Computed values

Cs4MgGe3Cl12 in R3m
functional: r²SCAN+rVV10
hydrostatic piezoelectric charge coefficient: 53.0 pC/N
minimum principal piezoelectric strain coefficient for a field along the polar axis: 13.4 pC/N
max. piezoelectric shear coefficient d$_{shear}$: 64.2 pC/N
max. thickness-shear k²: 21.2 %

Na$_2$Li$_4$Br$_3$Cl$_3$ in P3m1, No. 156
functional: r2SCAN
hydrostatic piezoelectric charge coefficient: 2.6 pC/N
minimum principal piezoelectric strain coefficient for a field along the polar axis: -5.0 pC/N
max. piezoelectric shear coefficient d$_{shear}$: 32.0 pC/N
max. thickness-shear k²: 11.8 %

Li$_3$NbO$_4$ in Pmn2$_1$, No. 31
functional: r2SCAN
hydrostatic piezoelectric charge coefficient: 14.2 pC/N
minimum principal piezoelectric strain coefficient for a field along the polar axis: -14.8 pC/N
max. piezoelectric shear coefficient d$_{shear}$: 45.6 pC/N
max. thickness-shear k²: 32.1 %

ordered Na$_{0.2}$Li$_{0.8}$I in Cmc2$_1$, No. 36
functional: r²SCAN+rVV10
hydrostatic piezoelectric charge coefficient: 3.0 pC/N
minimum principal piezoelectric strain coefficient for a field along the polar axis: -15.5 pC/N
max. piezoelectric shear coefficient d$_{shear}$: 41.5 pC/N
max. thickness-shear k²: 15.6 %

KGe$_3$TaO$_9$ in P$\bar{6}$c2, No. 188
functional: r2SCAN
hydrostatic piezoelectric charge coefficient: 0.0 pC/N
max. piezoelectric shear coefficient d$_{shear}$: 1.4 pC/N
max. thickness-shear k²: 0.1 %

SrBe$_3$O$_4$ in P$\bar{6}$2c, No. 190
functional: r2SCAN
hydrostatic piezoelectric charge coefficient: 0.0 pC/N
max. piezoelectric shear coefficient d$_{shear}$: 0.8 pC/N
max. thickness-shear k²: 0.1 %

KCaIrH$_6$ in F$\bar{4}$3m, No. 216
functional: r2SCAN
hydrostatic piezoelectric charge coefficient: 0.0 pC/N
max. piezoelectric shear coefficient d$_{shear}$: 30.5 pC/N
max. thickness-shear k²: 18.1 %

NaPbF$_3$ in P6$_3$, No. 173
functional: r2SCAN
hydrostatic piezoelectric charge coefficient: 38.1 pC/N
minimum principal piezoelectric strain coefficient for a field along the polar axis: 9.1 pC/N
max. piezoelectric shear coefficient d$_{shear}$: 29.0 pC/N
max. thickness-shear k²: 15.7 %

macedonite (PbTiO$_3$)
functional: r2SCAN
hydrostatic piezoelectric charge coefficient: 72.2 pC/N
minimum principal piezoelectric strain coefficient for a field along the polar axis: -16.6 pC/N
max. piezoelectric shear coefficient d$_{shear}$: 86.3 pC/N
max. thickness-shear k²: 29.4 %

CsLi4Cl5 in Amm2
functional: r2SCAN
hydrostatic piezoelectric charge coefficient: 6.1 pC/N
minimum principal piezoelectric strain coefficient for a field along the polar axis: -14.2 pC/N
max. piezoelectric shear coefficient d$_{shear}$: 39.0 pC/N
max. thickness-shear k²: 18.2 %

LiI in P63mc
functional: r²SCAN+rVV10
hydrostatic piezoelectric charge coefficient: 0.5 pC/N
minimum principal piezoelectric strain coefficient for a field along the polar axis: -7.6 pC/N
max. piezoelectric shear coefficient d$_{shear}$: 21.0 pC/N
max. thickness-shear k²: 6.4 %

monoclinic Ga$_2$S$_3$
functional: r2SCAN
hydrostatic piezoelectric charge coefficient: 3.6 pC/N
max. piezoelectric shear coefficient d$_{shear}$: 6.9 pC/N
max. thickness-shear k²: 1.5 %

BaSrMg$_2$S$_4$ in Cm, No. 8
functional: r²SCAN+rVV10
hydrostatic piezoelectric charge coefficient: 3.4 pC/N
max. piezoelectric shear coefficient d$_{shear}$: 36.0 pC/N
max. thickness-shear k²: 6.9 %

Li$_2$BeH$_4$ in Pc, No. 7
functional: r2SCAN
hydrostatic piezoelectric charge coefficient: 9.8 pC/N
max. piezoelectric shear coefficient d$_{shear}$: 49.2 pC/N
max. thickness-shear k²: 24.4 %

B4 MgS
functional: r2SCAN
hydrostatic piezoelectric charge coefficient: 1.2 pC/N
minimum principal piezoelectric strain coefficient for a field along the polar axis: -5.6 pC/N
max. piezoelectric shear coefficient d$_{shear}$: 15.9 pC/N
max. thickness-shear k²: 9.3 %

cubic KBH4 in F-43m
functional: r2SCAN
hydrostatic piezoelectric charge coefficient: 0.0 pC/N
max. piezoelectric shear coefficient d$_{shear}$: 4.8 pC/N
max. thickness-shear k²: 0.5 %

ordered Mg$_{0.5}$Zn$_{0.5}$O in Pna2$_1$, No. 33
functional: r2SCAN
hydrostatic piezoelectric charge coefficient: 1.6 pC/N
minimum principal piezoelectric strain coefficient for a field along the polar axis: -7.1 pC/N
max. piezoelectric shear coefficient d$_{shear}$: 19.7 pC/N
max. thickness-shear k²: 21.1 %

Sm$_3$NbO$_7$ in Ama2, No. 40
functional: r2SCAN
hydrostatic piezoelectric charge coefficient: 25.5 pC/N
minimum principal piezoelectric strain coefficient for a field along the polar axis: -8.1 pC/N
max. piezoelectric shear coefficient d$_{shear}$: 34.2 pC/N
max. thickness-shear k²: 15.5 %

KSbP$_2$S$_6$ in P2$_1$, No. 4
functional: r²SCAN+rVV10
hydrostatic piezoelectric charge coefficient: 10.8 pC/N
minimum principal piezoelectric strain coefficient for a field along the polar axis: -21.7 pC/N
max. piezoelectric shear coefficient d$_{shear}$: 44.4 pC/N
max. thickness-shear k²: 6.1 %